We ran r2SCAN+rVV10 on BaBiP (Cmcm) and found that its CIE 1976 lightness is 80, its a* value is 3, its CIELAB yellow-blue coordinate b* is 21 and its C* (CIELAB color) is 21.
When tetragonal Ca1 Ge2 Rh2 (I4/mmm, no. 139) is calculated with r²SCAN, the CIE 1976 lightness is 74, the a* value is 3, the CIELAB yellow-blue coordinate b* is 6 and the C* (CIELAB color) is 7.
We ran r²SCAN on Zr2Ti (Pnma) and found that its CIE 1976 lightness is 83, its a* value is -1, its CIELAB yellow-blue coordinate b* is 4 and its C* (CIELAB color) is 5.
When monoclinic Pd4 Sc2 Zn3 (C2/m, no. 12) is calculated with r²SCAN, the CIE 1976 lightness is 78, the a* value is 5, the CIELAB yellow-blue coordinate b* is 7 and the C* (CIELAB color) is 8.
We ran r²SCAN on Ta2Ga5 (P4/mbm) and found that its CIE 1976 lightness is 78, its a* value is 1, its CIELAB yellow-blue coordinate b* is 3 and its C* (CIELAB color) is 3.
When monoclinic Bi4 Ca3 Rh2 (C2/m, no. 12) is calculated with r2SCAN+rVV10, the CIE 1976 lightness is 74, the a* value is 0.00, the CIELAB yellow-blue coordinate b* is 6 and the C* (CIELAB color) is 6.
We ran r²SCAN on cubic Ir1 Mn4 Nb1 (F4̄3m, no. 216) and found that its CIE 1976 lightness is 81, its a* value is 2, its CIELAB yellow-blue coordinate b* is 3 and its C* (CIELAB color) is 3.
We ran r²SCAN on Ca2ScRh4As3 (P-4m2) and found that its CIE 1976 lightness is 73, its a* value is 4, its CIELAB yellow-blue coordinate b* is 1 and its C* (CIELAB color) is 4.